Calculated properties

NO adsorbed on Ir(211) by rev-vdW-DF2 (remark: this method missed its lab check) => adsorption energy E_ads (negative = bound) -2.93 eV, formation energy E_f with respect to gaseous NH3, H2O and H2 1.28 eV
SiMe3(NMe2) adsorbed on dried amorphous SiO2, with strained, exposed Si and 1.4 free OH per nm², undissociated, 0.69 molecules/nm² by HSE06-D3//r2SCAN+rVV10 (remark: the same calculation in r2SCAN+rVV10 missed its lab check; one small patch, and a learned potential made the glass; the surface is metastable, as it has a lower form) => adsorption energy (negative if bound) -1.85 eV
BH3 adsorbed on Ru(0001) precovered with 11.8 F per nm², 1.02 nm² cell by optB88-vdW//rev-vdW-DF2 (remark: the same calculation in rev-vdW-DF2 missed its lab check on clean surfaces) => adsorption energy E_ads (negative = bound) -1.15 eV, change in adsorption energy relative to the clean surface (positive = weaker binding) 1.61 eV
MeOH adsorbed on hydroxylated monoclinic HfO2(-111), with 2.3 terminal OH and 2.3 bridging OH per nm², undissociated, 0.76 molecules/nm² by RPBE-D3//r2SCAN+rVV10 (remark: not checked against measurements) => adsorption energy (negative if bound) -1.15 eV
SiH2Cl2 adspecies on the Si termination of NbSi2(10-12) by RPBE//rev-vdW-DF2 (remark: the same calculation in rev-vdW-DF2 missed its lab check; some starts fell apart, so it may be short-lived) => adsorption energy E_ads (negative = bound) -0.02 eV, formation energy E_f with respect to gaseous HCl, SiH4 and H2 -1.45 eV
acetylacetone (enol) adsorbed on bare monoclinic WO3(001), undissociated, 0.92 molecules/nm² by HSE06-D3//r2SCAN+rVV10 => adsorption energy (negative if bound) -1.19 eV
N2O on fluorinated m-ZrO2(-111), surface F density 18.0 × 10¹⁴ cm⁻², undissociated, 0.75 molecules/nm² by r2SCAN+rVV10 (remark: not checked against measurements; the surface is metastable, as it has a lower form) => adsorption energy (negative if bound) -0.38 eV
EtOH adsorbed on fluorinated α-Al2O3(0001), with 15.3 bridging F per nm², undissociated, 0.73 molecules/nm² by RPBE-D3//r2SCAN+rVV10 (remark: not checked against measurements) => adsorption energy (negative if bound) -0.25 eV
Mo(CO)6/β-Si3N4(0001) with 6.0 NH2 and 6.0 NH per nm², undissociated, 0.67 molecules/nm² by ωB97M-V//r2SCAN+rVV10 (remark: not checked against measurements) => adsorption energy (negative if bound) -0.44 eV
C2H2 adsorbed on Cu(111) by r2SCAN+rVV10//rev-vdW-DF2 (remark: the same calculation in rev-vdW-DF2 missed its lab check) => adsorption energy E_ads (negative = bound) -1.90 eV, formation energy referenced to gas-phase CH4 and H2 3.01 eV
Sn(NMe2)4 adsorbed on 4H-SiC(0001), with one OH on each top Si atom, coverage 1.02 per nm², intact by rev-vdW-DF2//r2SCAN+rVV10 (remark: not checked against measurements; an idealized termination) => adsorption energy (negative if bound) -0.76 eV
Ni(acac)2 adsorbed on Si-terminated NiSi2(111), acac: acetylacetonate by r2SCAN+rVV10//rev-vdW-DF2 (remark: the same calculation in rev-vdW-DF2 missed its lab check) => adsorption energy E_ads (negative = bound) -2.41 eV, formation energy referenced to solid Ni and gas-phase CH4, H2O and H2 10.00 eV
atomic F adsorbed on fluorinated wurtzite ZnO(10-10), with 11.9 F per nm², coverage of 0.75 nm⁻² by r2SCAN+rVV10 (remark: not checked against measurements; the gap nearly closes, so it's sensitive to the cell and method; the surface is metastable, as it has a lower form; a bond of the surface opens) => adsorption energy (negative if bound) -2.50 eV, E_ad referenced to 0.5 F2 -1.64 eV
Zr(NEtMe)4 adsorbed on Si(100)-(2×1), with one F on each dimer atom, undissociated, 0.42 molecules/nm² by RPBE-D3//r2SCAN+rVV10 (remark: not checked against measurements; partly dissociated, with a bond stretched by over 18%; at best metastable, as a reacted form is lower in r2SCAN+rVV10) => adsorption energy (negative if bound) -1.08 eV
HCl* on Si-terminated tetragonal MoSi2(112) with Cl* preadsorbed at 8.1 nm⁻², supercell area of 1.24 nm² by RPBE//rev-vdW-DF2 (remark: the same calculation in rev-vdW-DF2 missed its lab check on clean surfaces; the surface itself rearranges; the layer rearranges into a lower form than its reference; may include a further rebuilding of the surface) => adsorption energy E_ads (negative = bound) 0.09 eV, change in adsorption energy relative to the clean surface (positive = weaker binding) 0.08 eV
MoCl4 on C2H5-precovered Mo(110) (3.6 C2H5/nm²), supercell area of 1.12 nm² by optB88-vdW//rev-vdW-DF2 (remark: the same calculation in rev-vdW-DF2 missed its lab check on clean surfaces; it may split as it lands) => adsorption energy E_ads (negative = bound) -4.64 eV
MoCl5 on the clean bixbyite Y2O3(111) surface, undissociated, 0.52 molecules/nm² by HSE06-D3//r2SCAN+rVV10 (remark: not checked against measurements; at best metastable, as a reacted form is lower in r2SCAN+rVV10) => adsorption energy (negative if bound) -4.52 eV
PCl3 adsorbed on hydroxylated anatase TiO2(001), with 4.7 terminal OH per nm², coverage 0.78 per nm², intact by ωB97M-V//r2SCAN+rVV10 (remark: not checked against measurements; the real surface's reconstruction is left out) => adsorption energy (negative if bound) -0.58 eV
CH3Cl adsorbed on Si-terminated ZrSi2(021) (axes c < a < b) by RPBE//rev-vdW-DF2 (remark: the same calculation in rev-vdW-DF2 missed its lab check) => adsorption energy E_ads (negative = bound) 0.10 eV, formation energy E_f with respect to gaseous CH4, HCl and H2 1.03 eV
SiH2(NEt2)2 adsorbed on TiN(111), with a full layer of O in the places of the next N, and H on one O in three, undissociated, 0.62 molecules/nm² by rev-vdW-DF2 (remark: not checked against measurements; an idealized termination; at best metastable, as a reacted form is lower in r2SCAN+rVV10) => adsorption energy (negative if bound) -0.99 eV
CO adsorbed on the Rh (211) facet by r2SCAN+rVV10//rev-vdW-DF2 (remark: the same calculation in rev-vdW-DF2 missed its lab check; the slab's lower magnetic state isn't used) => adsorption energy E_ads (negative = bound) -2.37 eV, formation energy E_f with respect to gaseous CH4, H2O and H2 0.70 eV
SiH3(NEt2) adsorbed on bare W(110), undissociated, 0.88 molecules/nm² by rev-vdW-DF2 (remark: the same calculation in r2SCAN+rVV10 missed its lab check) => adsorption energy (negative if bound) -3.34 eV
EtOH adsorbed on bare Co(0001), coverage 1.19 per nm², intact by vdW-DF2 (remark: the same calculation in r2SCAN+rVV10 missed its lab check) => adsorption energy (negative if bound) -0.47 eV
Cu(dmap)2 adsorbed on Al-terminated θ-CuAl2(001) precovered with 5.5 CH3 per nm², 1.83 nm² cell, dmap: 1-dimethylamino-2-propoxide by r2SCAN+rVV10//rev-vdW-DF2 (remark: the same calculation in rev-vdW-DF2 missed its lab check on clean surfaces; the surface itself rearranges; the layer rearranges into a higher form than its reference, and a lower one may exist) => adsorption energy E_ads (negative = bound) -3.80 eV
HF adsorbate on bixbyite In2O3(111) bearing 3.4 bridging F per nm² from fluorination, undissociated, 0.56 molecules/nm² by r2SCAN+rVV10 (remark: not checked against measurements; partly dissociated, with a bond stretched by over 18%; at best metastable, as a reacted form is lower in r2SCAN+rVV10; a bond of the surface opens) => adsorption energy (negative if bound) -1.16 eV
SiCl4 adsorbed on a free monolayer of h-BN, coverage 0.74 per nm², intact by rev-vdW-DF2//r2SCAN+rVV10 (remark: not checked against measurements) => adsorption energy (negative if bound) -0.35 eV
TiCl4 on clean InAs(110), undissociated, 0.64 molecules/nm² by ωB97M-V//r2SCAN+rVV10 (remark: the same calculation in r2SCAN+rVV10 missed its lab check) => adsorption energy (negative if bound) -1.05 eV
pyrrole adsorbed on bare Cu2O(111), coverage 0.81 per nm², intact by r2SCAN+rVV10 (remark: the surface is metastable, as it has a lower form) => adsorption energy (negative if bound) -1.70 eV